| Formula | Symmetry | Method | Result |
|---|---|---|---|
| monoclinic Cs<sub>3</sub>HoEr<sub>2</sub>S<sub>6</sub> | C2/m, no. 12 | r²SCAN+rVV10 | nearest-neighbour bond length d(Er–S) 2.74 Å; nearest-neighbour bond length d(Ho–S) 2.75 Å; nearest-neighbour bond length d(Cs–S) 3.44 Å |
| La2Cu4AlGe3 | P-4m2 | r2SCAN | interband imaginary permittivity ε″ at 0.5 eV 64; interband imaginary permittivity ε″ at 0.75 eV 31; interband imaginary permittivity ε″ at 1 eV 20; interband imaginary permittivity ε″ at 1.25 eV 14; interband imaginary permittivity ε″ at 1.5 eV 15; interband imaginary permittivity ε″ at 2 eV 17 |
| Ba4AgSn3O12 | Im-3m | r2SCAN | Ag 4d PDOS per atom integrated over occupied states 8.9; centre of gravity of the occupied Ag 4d states with respect to the Fermi energy -4.95 eV; Ba 5p PDOS per atom integrated over occupied states 5.9; centre of gravity of the occupied Ba 5p states with respect to the Fermi energy -10.74 eV; Sn 5s PDOS per atom integrated over occupied states 0.6; centre of gravity of the occupied Sn 5s states with respect to the Fermi energy -7.13 eV |
| cubic MgPdCuAg | F-43m, no. 216 | r2SCAN | interband imaginary permittivity ε″ at 3 eV 5.8; interband imaginary permittivity ε″ at 5 eV 3.3 |
| monoclinic C<sub>2</sub>H<sub>2</sub>BNF<sub>4</sub> | P2<sub>1</sub>, no. 4 | r²SCAN+rVV10 | nearest-neighbour bond length d(C–H) 1.09 Å; nearest-neighbour bond length d(C–N) 1.14 Å; nearest-neighbour bond length d(B–F) 1.37 Å; nearest-neighbour bond length d(C–F) 1.38 Å |
| tetragonal Cu<sub>2</sub>ZrSb<sub>2</sub>O<sub>4</sub>Se<sub>2</sub> | I4/mmm, no. 139 | r2SCAN | Sb 5p PDOS per atom integrated over occupied states 1.6; centre of gravity of the occupied Sb 5p states with respect to the Fermi energy -5.88 eV; O 2p PDOS per atom integrated over occupied states 5.0; centre of gravity of the occupied O 2p states with respect to the Fermi energy -5.80 eV; Se 4p PDOS per atom integrated over occupied states 4.8; centre of gravity of the occupied Se 4p states with respect to the Fermi energy -3.82 eV |
| cubic BaNiSb | P2<sub>1</sub>3, no. 198 | r²SCAN+rVV10 | E<sub>form</sub> -0.71 eV/atom |
| CuAg3Zn4 | P4/mmm | r2SCAN | wavelength of the dip in R(λ) 420 nm; reflectance at the dip minimum 56 % |